transition-state theory on optB88-vdW//r2SCAN+rVV10 gives the reaction C6H4N3* + H2O → benzotriazole + OH* at a full inhibitor layer of benzotriazole (bound by benzotriazole + OH* → C6H4N3* + H2O; 4.2 per nm²) on amorphous HfO2 with 6.7 OH per nm² (1.19 nm² cell, gas at 10 Pa) (remark: r2SCAN+rVV10 missed its lab check on layers' densities and losses; one patch of a glass that a learned potential made; the loss may only thin the layer) a log10 of the net rate per site in s⁻¹, ignoring competing reactions (150 °C) of 2.3, a log10 of the net rate per site in s⁻¹, ignoring competing reactions (250 °C) of 3.1, a log10 of the net rate per site in s⁻¹, ignoring competing reactions (350 °C) of 3.5 and a log10 of the net rate per site in s⁻¹, ignoring competing reactions (450 °C) of 3.8.
transition-state theory on optB88-vdW//r2SCAN+rVV10 predicts that the reaction Ru(EtCp)2 → Ru(EtCp)* + EtCp* (Ru(EtCp)2 = bis(ethylcyclopentadienyl)ruthenium) at a full inhibitor layer of 1,3-diisopropylimidazol-2-ylidene (bound by IiPr → IiPr*; 1.3 per nm²), less one molecule per cell, on clean (111) facet of Cu (1.48 nm² supercell, gas pressure 10 Pa) (remark: not checked against measurements; with estimated vibrations) has a Arrhenius activation energy of the reaction from the adsorbed state (250 °C) of 2.13 eV, a log10 of the rate constant of the reaction from the adsorbed state in s⁻¹ (250 °C) of -6.7, a log10 of the reverse rate constant in s⁻¹ (250 °C) of -0.7 and a log10 of the reaction probability per collision (250 °C) of -13.0.
transition-state theory on optB88-vdW//r2SCAN+rVV10 gives Mo(CO)6 adsorbed on a full inhibitor layer of (dimethylamino)dimethyl(octyl)silane (bound by SiMe2(nOct)(NMe2) → SiC11H26N* + CH3*; 1.3 per nm²) on bare W(110) (1.48 nm² cell) (remark: not checked against measurements; it binds more strongly between the inhibitors; with estimated vibrations) a Arrhenius activation energy of molecular desorption (250 °C) of 0.73 eV, a log10 of the rate constant of molecular desorption in s⁻¹ (150 °C) of 7.7, a log10 of the rate constant of molecular desorption in s⁻¹ (250 °C) of 9.4 and a log10 of the rate constant of molecular desorption in s⁻¹ (350 °C) of 10.5.
transition-state theory on r2SCAN+rVV10 gives the reaction Cl* + Hf(NEtMe)4 → NEtMe* + HfCl(NEtMe)3 (Hf(NEtMe)4 = tetrakis(ethylmethylamido)hafnium) on silicon (100) surface, 2×1 dimer reconstruction, with one chlorine atom on each dimer atom (1.18 nm² supercell, gas pressure 10 Pa) (remark: this method missed its lab check on sticking probabilities; a lower path may exist) a log10 of the reverse rate constant in s⁻¹ (250 °C) of 10.6 and a log10 of the reaction probability per collision (250 °C) of -15.7.